Formula & Space group & System & Method & Remark & Result \\
\hline
zincblende boron phosphide & - & interstitial nickel atom, +1 charge state with 1 unpaired e⁻, excluding scattering by free carriers & r2SCAN + T-matrix and Boltzmann transport & this method missed its lab check on dopants that give free carriers; leaves out scattering by the defect's spin or reorientation; sensitive to a small gap between the defect's levels & lattice thermal conductivity κL (300 K, 1e17 defects/cm³) 468 W/(m·K); lattice thermal conductivity κL (300 K, 1e18 defects/cm³) 437 W/(m·K); lattice thermal conductivity κl (300 K, 1e19 defects/cm³) 329 W/(m·K); κ_latt(300 K) at a defect concentration of 1×10²⁰ cm⁻³ 162 W/(m·K); lattice thermal conductivity κL (300 K, 1e21 defects/cm³) 49.0 W/(m·K) \\
elementary step RhCl(CO)* → RhCl* + CO* on Rh(211) in the presence of 5.6 preadsorbed CO per nm² & - & surface cell area 1.07 nm² & RPBE//rev-vdW-DF2 & this method puts whole depositions too far uphill; an adsorbed state may be short-lived & ΔE of reaction with adsorbates at infinite separation 0.03 eV \\
decomposition of surface-bound CH₃NH to surface-bound CH₂NH and hydrogen adatom on Pt(111) & - & - & harmonic transition-state theory on rev-vdW-DF2 & this method missed its lab check on barriers & log₁₀ of the forward rate constant kf (s⁻¹) at 200 °C 8.0; log₁₀ of the forward rate constant kf (s⁻¹) at 300 °C 8.9; log₁₀ of the forward rate constant kf (s⁻¹) at 400 °C 9.6; log10 of the reverse rate coefficient in s⁻¹ per surface site at 300 °C, for unit coverages of the reacting species 6.2 \\
out-diffusion of chlorine at the (0001) face of titanium & - & chlorine at 1.9 atoms per nm², moving from its lowest energy minimum at depths of 2.15 to 4.3 Å to its lowest at depths up to 2.15 Å & r2SCAN+rVV10 on rescaled rev-vdW-DF2 geometries & not checked against measurements; magnetic, but relaxed without spin; a whole plane shifted sideways, so it may depend on the slab's size; not the effective barrier, as the route passes a lower minimum that would trap the atom & ETS − EIS without zero-point energy 1.75 eV \\
Ru₆₀Al₁₅C₂₅ in the amorphous state & - & melt-quench model & r2SCAN on PBEsol geometries & some light atoms bonded to each other; not fully relaxed; a learned potential made the glass & approximate fractional Ru character of the projected DOS at εF 97 %; approximate fractional Al character of the projected DOS at εF 1 %; approximate fractional C character of the projected DOS at εF 2 % \\
wurtzite GaN & P63mc & Be on Ga's site next to a vacancy of Ga, net spin 1 μB at charge +1 and 0 μB at charge 0, in a metastable form at charge 0 & HISS & the same atoms are lower as another defect; this method missed its lab check & (1+/0) CTL above the VBM 2.19 eV; (1+/0) CTL below the CBM 1.87 eV \\
the product complex of the gas-phase ligand exchange PtH(CH3)(CO)2 + AlH3 → PtH2(CO)2 + AlH2(CH3) & - & singlet & ωB97M-V//ωB97X-D3(BJ) & not checked against measurements & enthalpy at 298 K with respect to the infinitely separated reactants -123.1 kJ mol⁻¹ \\
initially bare ZrN(100), after replacing 7.2 N per nm² by 2 O each & - & 0.84 nm² cell & r2SCAN+rVV10 & a rebuilt layer, which a real surface needn't reach & ⟨q_Bader⟩, added O, CN_Zr = 2 -1.24 e; average O–Zr distance for added O with 2 bonded Zr neighbours 1.993 angstrom \\
adsorbate-free Mo(110) & - & band of the bend of SiH bonded to three Mo (the higher in wavenumber of 2 such; 2 modes per cell) at the reacting site after the step Si2H6 → SiH3* + SiH3*, cell area 1.1 nm² & rev-vdW-DF2 & such values missed their lab check in r2SCAN+rVV10; the product may have lower forms & intensity-weighted average harmonic wavenumber 609 cm⁻¹ \\
zinc-blende GaAs & F-43m & C on As's site next to a vacancy of Ga, net spin 0 μB at charge 0 and 1 μB at charge -1, in a metastable form at charge -1 & DFT (r2SCAN) & the same atoms are lower as another defect; the pair isn't bound at some charges; one vibration describes it poorly; such values missed their lab check & Huang–Rhys S of the final charge state 0 after a vertical transition at the geometry of charge state -1 31; effective phonon energy ħΩ in charge state 0, along the 0/-1 configuration coordinate 11 meV; Huang–Rhys S of the final charge state -1 after a vertical transition at the geometry of charge state 0 39; effective phonon energy ħΩ in charge state -1, along the 0/-1 configuration coordinate 12 meV; 0 K emission peak width (FWHM) for capture of a VBM hole by the -1 charge state 0.12 eV \\
step CHCHC* → CHC* + CH* on the (001) surface of η2-CuAl (b < c < a) with Al/Cu termination & - & - & rev-vdW-DF2 & this method missed its lab check; the surface itself rearranges; a much lower path may exist & reaction barrier measured from the adsorbed reactant 1.60 eV \\
hydroxylated α-cristobalite SiO₂(101) with 4.9 single silanols per nm² & - & reaction CoCp(CO)2 → Co(C5H5)(CO)* + CO (neutral ligand's displacement), 1.63 nm² surface cell & transition-state theory on HSE06-D3(BJ)//r2SCAN+rVV10 & not checked against measurements; the products lie above the transition state & log10 r (r in s⁻¹ per free site), from the gas phase at 1 Torr and 100 °C -13.0; log10 r (r in s⁻¹ per free site), from the gas phase at 1 Torr and 200 °C -10.1; log10 r (r in s⁻¹ per free site), from the gas phase at 1 Torr and 300 °C -8.1; log10 r (r in s⁻¹ per free site), from the gas phase at 1 Torr and 400 °C -6.8; log10[k(100 °C)/s⁻¹], starting from the adsorbed state -10.3; log10[k(200 °C)/s⁻¹], starting from the adsorbed state -5.3 \\
ruthenium dioxide & #136 & interstitial carbon atom, lowest-energy site, diamond reference for C & r2SCAN+rVV10 on rescaled r2SCAN geometries & not checked against measurements; run without spin, though r2SCAN would give the crystal moments & energy of solution ΔE_sol (ZPE not included) 2.66 eV \\
SrO-terminated tetragonal SrTiO₃ (001), originally clean, after adsorbing 5.0 HCl per square nanometre & - & 1.21 nm² surface cell & RPBE//r2SCAN+rVV10 & a rebuilt layer, which a real surface needn't reach & ΔV_vac relative to the unmodified surface, referenced to the bulk-like potential in the slab interior 2.59 eV \\
In-Ga-Zn oxide (amorphous, 2:3:1 metal atomic ratio) & - & O atom (neighbours In at 2.08 Å (which has 5 O), Ga at 2.11 Å (5 O), In at 2.14 Å (5 O), Zn at 2.14 Å (4 O); 2.79 Å from the defect) at an O vacancy (charge +2; the missing O was bonded to 1 In, 1 Ga and 1 Zn; nearest metals Zn at 2.3 Å, In at 2.4 Å, Ga at 2.6 Å, In at 3.0 Å and In at 3.2 Å) & LAK on r2SCAN geometries & such values missed their lab check; a learned potential made the glass; includes a lasting rearrangement of the glass & NQCC C_Q for ¹⁷O 2.04 MHz; asymmetry ηQ of the quadrupole coupling tensor 0.73 \\
interstitial Ga near the interface of amorphous Al2O3 on amorphous InGa3Zn2O8 & - & 6.8 Å into the amorphous InGa3Zn2O8 from interface 1, bonded to 4 O at charge +3, bonded to 1 In + 3 O at charge +1 & HISS & one site in one model; the glass itself may hold the carrier; not converged with the cell's size; the same calculation in HSE06 missed its lab check & trap energy ET − EV for the +3/+1 transition, with respect to the a-InGa₃Zn₂O₈ valence band 3.56 eV \\
the gas-phase dissociative electron attachment e⁻ + AsMe2(NiPr2) → AsMe2⁻ + NiPr2 & - & - & B2GP-PLYP-D3(BJ)//ωB97X-D3(BJ) & not checked against measurements & 0 K thermochemical limit for the reaction 1.78 eV \\
monoclinic gallium oxide & - & oxygen divacancy, charge +1, spin 1/2, on the O site with 3 Ga at a mean 1.91 Å and the O site with 3 Ga at a mean 1.87 Å, about C1 symmetry, nucleus: Ga with 2 O at 1.90 to 1.92 Å and 1 Ga at 2.56 Å, with the most spin & r2SCAN on HSE06 geometries & this charge is never the stable one & N↑ − N↓ in the atom's Voronoi cell 0.288 electrons \\
O-covered Ir(100) at a coverage of 10.2 O atoms/nm², starting from the clean surface & - & reaction O(g) → O(surface), 1.18 nm² surface cell & r2SCAN+rVV10 & this method missed its lab check; a rebuilt layer, which a real surface needn't reach & coverage-averaged reaction energy, 0 → this coverage -4.74 eV \\
the aqueous cleavage of the Si-O bond of Si(CH3)(OH)2-OSiH3 (a cluster model of a low-k organosilicate) by H3PO4 & - & 6 further explicit waters, etchant at 1 mol/L, associative path & PBE0-D3(BJ)/SMD//B3LYP-D4 & this method missed its lab check & ΔG‡(25 °C, largest rise from reactants or any earlier minimum) 71.1 kJ mol⁻¹; lg(k/s⁻¹) per bond from Eyring theory at 25 °C and c(etchant) = 1 mol/L 0.3 \\
vacant O site near the interface of orthorhombic-phase HfO₂(100) on amorphous SiO₂ & - & 1.9 Å from interface 1 in a-SiO₂, coordinated by 2 Si & TASK & one site in one model; one charge is only metastable; the same calculation in HSE06 missed its lab check & (+1/0) charge transition level above the VBM of orthorhombic HfO₂ -0.02 eV \\
a free-standing (-111) film of 6 cation layers cut from monoclinic (P21/c) ZrO2 & - & with 2 H2O taken up on each face, doped with 1 Ti for Zr per 44 Å² cell, dopants in the second cation layer & PBEsol on r2SCAN+rVV10 geometries & not checked against measurements; sensitive to the arrangement of H & doping-induced shift of the dopant-side vacuum level relative to the far-side vacuum level 0.19 eV \\
bare Co(0001) & - & band of the C-H stretch of CH bonded to two C and two Co (one mode per cell) at the reacting site after the step aniline → NHPh* + H* (aniline dissociates at a bond to H), 0.8 nm² cell & r2SCAN+rVV10 & not checked against measurements; the product may have lower forms & IR intensity per cell with the field normal to the surface 0.2 km/mol \\
a-InGaZnO₄ terminated by OH at an areal density of 6.9 nm⁻² & - & band of the Ga-O stretch of OH bonded to Ga (mixed with the motion of the slab's own bonds; the higher in wavenumber of 2 such; one mode per cell) at the reacting site after the step O-H* + AlMe3 → O-AlMe2* + CH4, cell area 1.2 nm² & r2SCAN+rVV10 & one small patch, and a learned potential made the glass; the product may have lower forms & d_avg of the bonds involved in the stretching mode 1.792 angstrom; Cartesian IFC between the bonded atoms in the bond direction 19.5 eV/Å²; relative contribution of the named vibration to the band 62 % \\
Pt(111)/monoclinic HfO₂(010)/Pt(111) stack & - & O atom (bonded to 4 Hf at 2.09 to 2.69 Å; 2.5 Å from the defect's centre; 4.3 Å into the monoclinic HfO2(010) from the electrode's outer plane) at interstitial F (1.9 Å into the monoclinic HfO2(010) from the electrode's outer plane) in a stack & r2SCAN ΔSCF & atoms' shifts narrowly missed their lab check; one small model of the interface; the shift's zero is unsure by a few tenths of an eV & O 1s core-level shift relative to the mean binding energy 3 to 5.5 Å from the metal in defect-free monoclinic HfO₂(010) -0.05 eV \\
A-lanthanum oxide & - & oxygen vacancy neighboring an aluminum-on-lanthanum substitution, charge +1, at a 6-fold site of O, C1 but nearly Cs symmetry, local vibrational mode: the highest of 4 & DFT (r2SCAN) & its lab check passed, but had no case like this & harmonic frequency 668 cm⁻¹ \\
beta-silicon nitride & #176 & titanium-on-silicon substitution neighboring a carbon-on-silicon substitution, spin magnetic moments of 1 and 0 μB in charge states +1 and 0, respectively, metastable in charge state 0 & DFT (r2SCAN) & from an extrapolated curve; such barriers missed their lab check, and real ones can be far lower & classical barrier to hole trapping by the defect in charge state 0, from configuration-coordinate curves 0.01 eV; nonradiative hole capture barrier in the Marcus approximation, charge state 0 before capture 0.02 eV \\
amorphous Ge₂As₃Se₅ with one added Al atom & - & EF = E_CBM − Eg/2 & DFT (r2SCAN) & not checked against measurements; a learned potential made the glass; the guest binds to a flaw of the glass in some cells & equilibrium charge state 1 e \\
SiC & F-43m & Cr on Si's site at the C core of the Lomer edge dislocation, Burgers vector 1/2⟨110⟩, line along ⟨110⟩, glide plane (001), core structure: 5/7 ring, one defect per 12.3 Å of line & DFT (r2SCAN) & not checked against measurements; the crystal between the cell's cores is strongly sheared & ε(0/-1) − E_VBM,bulk at the core 1.25 eV; charge transition level ε(+1/0) in the bulk, relative to the VBM 0.07 eV \\
adlayer of dmap on Al-terminated NiAl(100) & - & 1.0 nm² cell, dmap: 1-dimethylamino-2-propoxide & RPBE//rev-vdW-DF2 & not checked against measurements; a forced packing, past saturation & E_form per adsorbate (average), coverage 5.0 nm⁻², gas-phase references CH₄, H₂O, NH₃ and H₂ 6.04 eV; E_form per adsorbate (average), coverage 6.0 nm⁻², gas-phase references CH₄, H₂O, NH₃ and H₂ 7.19 eV \\
(0001) surface of ruthenium, initially bare, with 7.9 chlorine atoms added per square nanometer & - & recoil ejection of RuCl from the surface, kick along the outward normal to the group fragment of 1 Ru and 1 Cl as a whole with ligands that it shared with its neighbours, which has 9 Ru-Ru, 2 Ru-Cl and 2 Cl-Ru bonds to the surface and whose Ru lies 2.09 Å below the highest atom, 0.76 nm² cell at 0 K, one trajectory after a recoil of 10.08 eV & r2SCAN molecular dynamics & - & magnetic moment within the fragment of 1 Ru and 1 Cl's atomic spheres (at 14.89 fs) 0.00 μB; magnetic moment within the fragment of 1 Ru and 1 Cl's atomic spheres (at 29.95 fs) 0.00 μB; magnetic moment within the fragment of 1 Ru and 1 Cl's atomic spheres (at 46.34 fs) 0.97 μB; magnetic moment within the fragment of 1 Ru and 1 Cl's atomic spheres (at 64.26 fs) 2.87 μB; magnetic moment within the fragment of 1 Ru and 1 Cl's atomic spheres (at 82.29 fs) 3.25 μB; magnetic moment within the fragment of 1 Ru and 1 Cl's atomic spheres (at 105.19 fs) 3.39 μB \\
In-Ga-Zn oxide (amorphous, 1:4:1 metal atomic ratio) & - & O atom (bonded to 1 In and 2 Ga; 2.45 Å from the defect) at an O vacancy (charge +2; the missing O was bonded to 2 In and 1 Ga; nearest metals In at 2.3 Å, Ga at 2.7 Å, In at 2.8 Å, Ga at 3.1 Å and Ga at 3.3 Å) & HSE06 on r2SCAN geometries & such values missed their lab check; a learned potential made the glass & NQCC C_Q for ¹⁷O 6.35 MHz \\